Q: What does PBE+D3(BJ) give for Bi incorporated on the Te sublattice (6-fold site) in Bi2Te3-type indium(III) telluride (No. 166) (Bi doping level: 8.33%)?
A: The DOS near EF (about ±0.4 eV) is 0.402 states/eV per atom.

Task: estimate the DFT-PBE result for the (110) surface of Ru2IrAg (Pmmm) (4.5 Å film).
Answer: nearest-neighbor distance averaged over all atoms 2.577 Å, slab thickness d between the centres of the outermost atoms 2.718 Å and minimum distance between any two atoms 2.461 Å